Calculated properties

Q: What does r2SCAN give for YCu2Al3 (space group P6/mmm, hexagonal)?
A: The bulk elastic modulus is 108 GPa.

Q: What does r2SCAN give for Cs3Pa3As2P4 (space group P-3m1, trigonal)?
A: The bulk elastic modulus is 45 GPa.